First-principles data

The removal of one surface atom as RuO4(g) on bare RuAl(110) following oxygen adsorption, 4.0 × 10¹⁴ cm⁻² O added (1.00 nm² cell) was studied in rev-vdW-DF2//r2SCAN+rVV10 (remark: not checked against measurements; an upper bound; r2SCAN+rVV10's magnetism here may be an artefact; this coverage is unstable against its neighbours, or a lower structure was missed), where its removal energy (at the easiest site found, with any ligands taken from the surface) equals 9.91 eV.
OsCp2 adsorbed on hydroxylated α-Al2O3(0001), with 15.3 bridging OH per nm² (coverage 0.73 per nm², intact) was studied in r2SCAN+rVV10, where its shortest nonbonded distance from adsorbate Os to surface H equals 3.01 Å and its largest change in Os-C bond length on adsorption equals 0.017 Å.
Within PBEsol + non-self-consistent spin-orbit coupling on rescaled r2SCAN geometries, a free-standing [2-1-10] NW (diameter 0.47 nm) of Pd₂Si (dipalladium silicide) in P-62m (8 atoms per repeat, as Pd5Si3) (remark: partly reconstructed from the ideal cut; functionals differ widely on its moments) is found to have a density of states at the Fermi level of 0.817 states/(eV atom).
The reaction O-H* + RuCp2 → O-Ru(C5H5)* + CpH (RuCp2 = bis(cyclopentadienyl)ruthenium) at a full inhibitor layer of acetic acid (bound by AcOH + OH* → C2H3O2* + H2O; 0.7 per nm²) on SiOCH, modeled as methylated amorphous SiO₂ with 2.8 Si-CH₃ and 1.4 OH per nm² (1.45 nm² cell) was studied in HSE06-D3(BJ)//r2SCAN+rVV10 (remark: not checked against measurements; one patch of a glass that a learned potential made; the slab may have a lower form), where its transition-state energy (relative to the separated reactants) equals 2.09 eV, its activation barrier (from the adsorbed state) equals 2.74 eV, its shift of the transition-state energy by the inhibitor (inhibited less uninhibited surface, each at its best site) equals 0.63 eV, its reaction energy (from the separated reactants to the adsorbed products) equals 1.30 eV and its reaction energy (from the separated reactants to the separated products) equals 2.60 eV.
Within r2SCAN meta-GGA, a N substitutional on O in beta-gallium sesquioxide (charge +1, on the O site with 3 Ga at 1.84 to 1.94 Å, atom: O with 1 N at 1.56 Å and 3 Ga at 2.02 to 2.23 Å, 1.6 Å from the defect) is found to have a Bader charge of O (ground state) of -0.92 e and a change in the Bader charge of O (from the perfect crystal) of 0.38 e.
atomic I adsorbed on Si-terminated NbSi2(10-12) was studied in RPBE//rev-vdW-DF2 (remark: the same calculation in rev-vdW-DF2 missed its lab check on binding energies), where its harmonic free energy of adsorption at 10 Pa (200 °C) equals -1.25 eV, its harmonic free energy of adsorption at 10 Pa (300 °C) equals -1.05 eV and its harmonic free energy of adsorption at 10 Pa (400 °C) equals -0.84 eV.
the gas-phase dissociative ionization e⁻ + MeNHNH2 → NH2NHCH2 + H⁺ + 2 e⁻ (parent molecule: methylhydrazine) was studied in r2SCAN-D4//ωB97X-D3(BJ), where its thermochemical threshold energy at 0 K equals 17.31 eV.
Within r2SCAN+rVV10, a Pca2_1 HfO₂ (011) slab in vacuum (8 cation layers) (polar axis c, with 3 HF taken up on each face per 37 Å² cell) (remark: not checked against measurements) is found to have a change from the bulk in the spacing between cation layers 7 and 8 (counted from the polarization's positive face) of -1.9 %.
Within r2SCAN meta-GGA, the bcc Mo(110) / C49 ZrSi2(001) junction (listed from the bottom up, matched at 12:3 surface cells, strained by up to 1.9%, each crystal's close-packed rows turned from the last one's by 17°) (remark: an idealized interface) is found to have an interlayer spacing (between the lower Mo and the upper ZrSi2) of 2.17 Å, a shortest Mo-Si distance (between the lower Mo and the upper ZrSi2) of 2.47 Å and a shortest Mo-Zr distance (between the lower Mo and the upper ZrSi2) of 2.76 Å.
Within optB88-vdW//rev-vdW-DF2, the reaction Al(CH3CH(CH2)CH3)Cl* → AlCl* + CH3CH(CH2)CH3* on Al-terminated Al3Ti(110) (remark: this method puts whole depositions too far uphill) is found to have a reaction energy (each species adsorbed separately) of 0.48 eV.
the reaction Ru(EtCp)* → Ru* + (EtCp)* on Ru/Si-terminated CsCl-type RuSi(110) was studied in harmonic transition-state theory on rev-vdW-DF2 (remark: this method missed its lab check on barriers), where its log10 of the forward rate constant in s⁻¹ (200 °C) equals -11.4, its log10 of the forward rate constant in s⁻¹ (300 °C) equals -7.2, its log10 of the forward rate constant in s⁻¹ (400 °C) equals -4.2 and its log10 of the backward rate constant in s⁻¹ (300 °C, per site at unit coverages) equals 7.8.
Within DD-PBE0, hydrogen interstitial in a-In₂O₃ (remark: a learned potential made the glass; not checked against measurements; leaves out levels buried in the valence band; some of its traps are shallow in r2SCAN, and may ionise in a larger cell) is found to have a standard deviation over sites of the filled Kohn-Sham defect level (charge -1, as a hydroxyl beside two trapped electrons) of 0.33 eV.